DFT results

Calculations on AgRbTe (space group P6$_3$/mmc, no. 194) with vdW-DF3-opt1 yield a computed band gap of 0.35 eV.

Calculations on monoclinic arsenic selenide ([001] axis strained by -3%, remaining dimensions unchanged) with HSE06+D3(BJ) yield a computed band gap of 1.45 eV. In experiments on unstrained As2Se3 (P21/c), the band gap is 1.8 eV.

With r²SCAN, we obtain for Zn4SSe3 (space group P3m1) (-1% biaxial strain in the (0001) plane) a computed band gap of 1.97 eV.

With r²SCAN50, we obtain for As$_4$Ga$_2$In$_5$Sb$_3$ (space group R3m, no. 160) a computed band gap of 1.41 eV.

With GGA-PBEsol, we obtain for barium tin fluoride (BaSnF6) (space group R-3m) (uniaxial strain ∥ [11-20]: -2%) a computed band gap of 5.04 eV.

With N12, we obtain for LaRh$_2$Y (space group Pm, no. 6) a computed band gap of 0.00 eV.

With HSE, we obtain for ScAuO2 (space group P63/mmc) a computed band gap of 2.99 eV.

With HISS+SOC, we obtain for hexagonal Sb$_2$Te (space group P$\bar{3}$m1, no. 164) (biaxially strained by +3% in the (0001) plane) (remark: doubtful) a computed band gap of 0.21 eV.

Calculations on InN$_4$Sc$_2$Y (space group P2/m, no. 10) with N12 yield a computed band gap of 0.68 eV.

With HSE, we obtain for TlCdFI<sub>2</sub> (space group P2<sub>1</sub>/m, #11) (on the lattice of TlCdFBr2) a computed band gap of 2.80 eV.

With DD-PBE0, we obtain for CuNaSe (space group Cmcm, no. 63) (8 GPa) a computed band gap of 2.18 eV.

With HISS, we obtain for Cu$_3$LaLuSc (space group I4/mmm, no. 139) a computed band gap of 0.00 eV.

Calculations on CaF$_8$Sr$_3$ (space group Pm$\bar{3}$m, no. 221) with GW (G0W0@r²SCAN) yield a computed band gap of 10.34 eV.

Calculations on Cu2CdSnS2Te2 (space group Fmm2) (at 2 GPa) with HSE yield a computed band gap of 0.68 eV.

With GAM, we obtain for Hf$_3$Sb$_4$Y$_4$Zr (space group C2/m, no. 12) a computed band gap of 0.00 eV.

With HSE, we obtain for PbSe$_2$Sn$_2$Te (space group P3m1, no. 156) (remark: doubtful: the cell may not be fully relaxed) a computed band gap of 0.23 eV.

Calculations on CdPb$_2$S$_5$Sn$_2$ (space group R$\bar{3}$m, no. 166) (biaxially strained by -0.75% in the (0001) plane) with HSE yield a computed band gap of 0.51 eV.

With r²SCAN, we obtain for wurtzite aluminum nitride ([0001] axis strained by +1%, remaining dimensions unchanged) a computed band gap of 4.84 eV. As measured, unstrained AlN (wurtzite, P63mc) has a band gap of 6.2 eV (300 K, direct).

Calculations on CsPRb$_2$ (space group Fm$\bar{3}$m, no. 225) with HSE12s yield a computed band gap of 1.50 eV.

With r²SCAN+D4, we obtain for CuIO$_6$Sr (space group P312, no. 149) (uniaxial [1$\bar{1}$00] strain of -0.75%) a computed band gap of 1.18 eV.

Calculations on Li$_2$NaP$_2$Sc (space group P$\bar{3}$m1, no. 164) with HSEsol yield a computed band gap of 0.84 eV.

Calculations on AlNb2B6 (space group P6/mmm) (on the lattice of MgNb2B6) with HSE yield a computed band gap of 0.00 eV.

Calculations on Cu$_7$Ge (space group Fm$\bar{3}$m, no. 225) (under +1.5% shear between [110] and [001]) with WC yield a computed band gap of 0.00 eV.

Calculations on InN (space group F-43m) (+1.2% uniaxial strain along [111]) with PBEsol0 yield a computed band gap of 0.98 eV. Measurements on unstrained InN (zincblende, F-43m) find a band gap of 0.61 eV (direct).